Formula  Space group  System  Theory  Remark  Result
SnSSe  Cm  Sb substituting for Se (site 1 of 3), 1 in 9  HSE06  -  total spin magnetic moment of the cell 1 μ_B; largest on-site spin moment 0.246 μ_B
MgO  I4/mmm  neutral Mg vacancy, under -1.2% of biaxial strain in the (001) plane, 32-atom cell  PBE  doubtful  total spin magnetic moment of the cell 1.909 μ_B
AlPSe4  C2  neutral Al-site vacancy, 36-atom supercell  rev-vdW-DF2  -  total spin magnetic moment of the cell 0.996 μ_B; largest on-site spin moment 0.194 μ_B
alpha-quartz silica  -  Sb on the Si site, sublattice concentration 1/9  r²SCAN  -  total spin magnetic moment of the cell 1 μ_B; largest on-site spin moment 0.235 μ_B
ZrTi3O8  Cm  neutral Ti vacancy (site 3 of 3), 36-atom cell  PBEsol+U  -  total spin magnetic moment of the cell 4 μ_B; largest on-site spin moment 0.665 μ_B
K2TaNbO6  C2  N on the O site (site 1 of 5), sublattice concentration 1/18  mBJ  -  total spin magnetic moment of the cell 1 μ_B; largest on-site spin moment 0.584 μ_B
CdHgS2  Cm  Mn on the Cd site, doped with 12.5% manganese and biaxially strained by +0.8% in the (10-10) plane  PBEsol  -  total spin magnetic moment of the cell 4.985 μ_B; largest on-site spin moment 4.146 μ_B
Ti3MnO8  P63mc  neutral Mn-on-Ti antisite, 24-atom supercell  PW91  -  total spin magnetic moment of the cell 9 μ_B; largest on-site spin moment 2.765 μ_B